Calculations on an O atom (bonded to 3 In and 1 Zn; 3.08 Å from the defect) at an O vacancy holding one H (charge +1; as H on metal; the missing O was bonded to 1 In and 2 Zn; nearest metals Zn at 1.8 Å, In at 2.2 Å, Zn at 2.3 Å, In at 2.8 Å and Ga at 3.1 Å) in a-InGaZnO4 (cooling rate 270 K/ps) with DFT (r2SCAN) (remark: such values missed their lab check; a learned potential made the glass; includes a lasting rearrangement of the glass; the sign means little, as η is near 1) yield a ¹⁷O quadrupolar coupling constant C_Q of -1.97 MHz and an asymmetry parameter of the nuclear quadrupole interaction of 0.90.